Computed values

CuAu-ordered GaAlAs2 (P-4m2), Hf on Al's site, an ordered alloy, in the growth that favours it most, with chemical potentials relative to the elements of -2.08 eV for Hf and -1.03 eV for Al by r2SCAN with HSE06 band edges (remark: not checked against measurements) -> formation energy with Fermi level at valence band top (charge +1) 1.04 eV, formation energy with Fermi level at valence band top (charge 0) 2.48 eV, formation energy with Fermi level at valence band top (charge -2) 6.97 eV, formation energy with Fermi level in mid gap 1.96 eV
model native oxide of Cu: Cu2O(100), bridging OH coverage 5.6 per nm², reaction [C4H9O3P]H* + Ru(EtCp)2 → [C4H9O3P]Ru(EtCp)* + EtCpH (Ru(EtCp)2 = bis(ethylcyclopentadienyl)ruthenium) at a full inhibitor layer of butylphosphonic acid (bound by BuPO3H2 + OH* → PC4H10O3* + H2O; 5.6 per nm²), 1.43 nm² periodic slab model by r2SCAN+rVV10 (remark: not checked against measurements; a surface atom is drawn up, over an unknown barrier; from a constrained structure, not a true saddle) -> transition-state energy (relative to the separated reactants) 8.02 eV